formula  space group  theory  Fermi-level DOS projected onto La 5d orbitals (per eV per La atom)  Fermi-level DOS projected onto La 4f orbitals (per eV per La atom)  Fermi-level DOS projected onto Pd 4d orbitals (per eV per Pd atom)  Fermi-level DOS projected onto Sn 5s orbitals (per eV per Sn atom)  Fermi-level DOS projected onto Sn 5p orbitals (per eV per Sn atom)
tetragonal intermetallic LaPd<sub>2</sub>Sn<sub>2</sub>  P4/nmm, No. 129  DFT (r2SCAN)  0.84  0.10  0.26  0.054  0.46